Computed values

ωB97M-V/SMD//B3LYP-D4 with no outer waters gives aqueous [Ti(C4H3O6)(OH)2(H2O)]⁻ (distorted octahedral, singlet, ligand bound by 1 alcohol O and 2 carboxyl O, protonated at alcohol O; ligand, in any protonation state: L-tartrate) a Wiberg bond order from Ti to the ligand's alcohol O of 0.86, a minimum Wiberg bond order between Ti and a carboxyl O of the ligand of 0.36, a largest Wiberg index of the Ti–O bonds to carboxyl donor atoms of 0.37, a minimum titanium–hydroxide Wiberg bond index of 0.95, a largest Ti–hydroxide Wiberg bond order of 0.97 and a Ti–OH2 Wiberg bond index of 0.31.